formula  method  remark  thermochemical threshold energy at 0 K [eV]
gas-phase DEA reaction SiHI2 + e⁻ → SiI2 + H⁻  CCSD(T)//ωB97X-D3(BJ)  not checked against measurements  1.38
gas-phase EI fragmentation pathway NiCl2(OH2) + e⁻ → [NiCl2]⁺ + H2O + 2e⁻  B2GP-PLYP-D3(BJ)//ωB97X-D3(BJ)  not checked against measurements; a ground state's spin is unsure  12.23